Computed values

r²SCAN run on Ta2Mo3W3 (Pmmm), 1:1 superlattice finished: mean separation ⟨d⟩ between molybdenum and its 8 closest neighbors = 2.761 Å